- Ga3SiCN3 (space group Pm), Sc dopant on a Si site (Sc_Si): the study of a defect (r2SCAN, against HSE06's band edges) defect formation energy E_f (E_F at midgap, most favorable chemical potentials) 3.18 eV
- FeAl7Si8O28 (space group P1): r2SCAN (remark: the magnetic order is undecided) maximum local moment m_max 3.76 μB, saturation magnetization 0.12 T, energy of the lowest non-ferromagnetic order relative to the ferromagnetic state 0.0 meV per magnetic atom
- AlSiSe3 (space group P-31m), (0001) surface: r2SCAN+rVV10 surface formation energy 0.14 J m⁻²
- titanium niobium carbide TiNbC (space group P3m1), (10-11) surface: r2SCAN surface formation energy 2.22 J m⁻²